At the harmonic transition-state theory on RPBE//rev-vdW-DF2 level, Si₂H₆* dissociation to 2 SiH₃* on Mo₃Si(110) (Si-terminated) with a preadsorbed PF₃ coverage of 3.7 nm⁻² (in-plane cell area 1.35 nm²) (remark: the layer rearranges into a higher form than its reference, and a lower one may exist; the saddle is mainly another motion than the bond's breaking) shows a log10 k_b (s⁻¹ per site, unit coverages) at 300 °C of 5.6 and a log10 γ (reaction probability per gas-phase collision with the surface, no blocking by the layer, 300 °C) of -10.3.
At the harmonic transition-state theory on rev-vdW-DF2 level, the reaction SiH2Cl2* → SiH2Cl* + Cl* on Si-terminated C54-TiSi2(111) precovered with 10.3 CH3 per nm² (1.36 nm² cell) (remark: this method missed its lab check on clean surfaces' barriers; the surface itself rearranges; the layer rearranges into a higher form than its reference, and a lower one may exist; an adsorbed state may be short-lived; the layer has a lower arrangement that the search missed; the layer rearranges into a lower form than its reference; may include a further rebuilding of the surface; the barrier may be too low, as DFT didn't follow the whole path; may be too fast, as any rise to the separated fragments isn't counted) shows a log10 k_b (s⁻¹ per site, unit coverages) at 300 °C of 3.0.
At the harmonic transition-state theory on r²SCAN+rVV10//rev-vdW-DF2 level, the reaction Ru(acac)2(CO)2* + O* → Ru(acac)(CO)2* + CH3C(O)2CHC(CH3)O* on Ru(0001) (acac: acetylacetonate) (remark: the same calculation in rev-vdW-DF2 missed its lab check on barriers; a ligand is bound by another atom than usual; only an estimate, as no saddle converged) shows a log10 k_b (s⁻¹ per site, unit coverages) at 300 °C of 0.2.
At the harmonic transition-state theory on RPBE//rev-vdW-DF2 level, HCOOH* to HCO* + OH* conversion on an acac-precovered Mo(110) surface (2.3 acac per nm²) (1.75 nm² cell, acac: acetylacetonate) (remark: the layer rearranges into a higher form than its reference, and a lower one may exist; the layer rearranges into a lower form than its reference; the layer has a lower arrangement that the search missed) shows a log10 k_b (s⁻¹ per site, unit coverages) at 300 °C of -5.7.
At the harmonic transition-state theory on RPBE//rev-vdW-DF2 level, the reaction SiHCl3* → SiHCl2* + Cl* on Si-terminated PtSi(011) (axes b < a < c) precovered with 3.8 CH3 per nm² (in-plane cell area 1.58 nm²) (remark: the saddle is mainly another motion than the bond's breaking) shows a log10 k_b (s⁻¹ per site, unit coverages) at 300 °C of -5.0 and a log10 γ (reaction probability per gas-phase collision with the surface, no blocking by the layer, 300 °C) of -13.2.
At the harmonic transition-state theory on optB88-vdW//rev-vdW-DF2 level, Al(CH₃)₃F* → Al(CH₃)₂F* + CH₃* on Al/Ru-terminated RuAl(110) (remark: the same calculation in rev-vdW-DF2 missed its lab check on barriers) shows a log10 k_b (s⁻¹ per site, unit coverages) at 300 °C of 4.3.
At the harmonic transition-state theory on RPBE//rev-vdW-DF2 level, cyclo[C(CH₂CH₃)CH₂CH₂CH₂CH]_ads → cyclo[C(CH₂CH₃)CH₂CH₂CHCH]_ads + H_ads at the rhodium (100) surface shows a log10 k_b (s⁻¹ per site, unit coverages) at 300 °C of 7.0 and a log₁₀ of the surface reaction probability per collision from the gas phase at 300 °C of -8.3.
At the harmonic transition-state theory on rev-vdW-DF2 level, the reaction SiH2I2* → SiH2I* + I* on Si-terminated tetragonal MoSi2(112) precovered with 5.6 I per nm² (1.24 nm² cell) (remark: this method missed its lab check on clean surfaces' barriers; the surface itself rearranges; the layer rearranges into a higher form than its reference, and a lower one may exist; an adsorbed state may be short-lived; the barrier may be far too high, as the path may not begin at the reactant's lowest pose; the search may have missed a lower arrangement of the layer) shows a log10 k_b (s⁻¹ per site, unit coverages) at 300 °C of 6.1.
According to harmonic transition-state theory on RPBE//rev-vdW-DF2, the reaction Ni(cyclo[C(CHCH3)CHCHCHCH])* → Ni* + cyclo[C(CHCH3)CHCHCHCH]* on Ni/Si-terminated NiSi(010) (axes b < a < c) (remark: the barrier may be far too high, as the path may not begin at the reactant's lowest pose; the path may not begin at the reactant's pose) has a log10 k_b (s⁻¹ per site, unit coverages) at 300 °C of 2.6.
At the harmonic transition-state theory on RPBE//rev-vdW-DF2 level, the reaction HCOOH* → HCO* + OH* on Ir(111) precovered with 1.9 (Cp) per nm² (1.61 nm² cell) (remark: the layer has a lower arrangement that the search missed) shows a log10 k_b (s⁻¹ per site, unit coverages) at 300 °C of 9.0.
According to harmonic transition-state theory on RPBE//rev-vdW-DF2, the reaction Si3H8* → SiH3SiH2* + SiH3* on Ru/Si-terminated CsCl-type RuSi(110) precovered with 7.2 Cl per nm² (in-plane cell area 0.97 nm²) (remark: the surface itself rearranges; an adsorbate has partly split; the layer rearranges into a higher form than its reference, and a lower one may exist; only an estimate, as no saddle converged) has a log10 k_b (s⁻¹ per site, unit coverages) at 300 °C of 9.6.
According to harmonic transition-state theory on rev-vdW-DF2, the surface reaction SiH₄* → SiH₃* + H* over CoSi(100) (Co/Si termination) at an iPr-dad coverage of 0.6 per nm² (1.56 nm² cell, iPr-dad: 1,4-diisopropyl-1,4-diazabutadiene) (remark: this method missed its lab check on clean surfaces' barriers; the saddle has no imaginary mode on a rigid slab; the saddle is mainly another motion than the bond's breaking) has a log10 k_b (s⁻¹ per site, unit coverages) at 300 °C of 6.8 and a log10 γ (reaction probability per gas-phase collision with the surface, no blocking by the layer, 300 °C) of 0.0.